Calculated properties

monoclinic GaAlO3 was studied in r2SCAN+rVV10, where its net moment equals 0.0 μB per atom.
Within r2SCAN, V5Mo4Al (P4/mmm) is found to have a net moment of 0.0 μB per atom.
Within HSE06, BaSi6N8 (Imm2) is found to have a calculated band gap of 4.5 eV.
A Co interstitial (Co_i) in Hf4N5 (I4/m) was studied in r2SCAN, where its binding energy of one added Co atom equals -0.45 eV, its volume that one added Co atom takes up equals -1.0 Å³ and its change of the cell's net moment with one Co atom added equals 2.29 μB.
Na3Au2Bi3 (Cmcm) was studied in HSE06 with spin-orbit coupling, where its narrowing of HSE06's band gap by spin-orbit coupling equals 0.00 eV.
lutetium arsenate (I41/a) was studied in HSE06, where its calculated least direct gap equals 5.87 eV.
Within r2SCAN, K2ZnGeO4 (Pca21) is found to have a shear modulus of 27 GPa and a Young's modulus of 71 GPa.
Within r2SCAN+D4, Li2C2H2N10·3H2O (P-1) is found to have a density of 1.71 g/cm³ and an energy above competing phases of 214 meV/atom.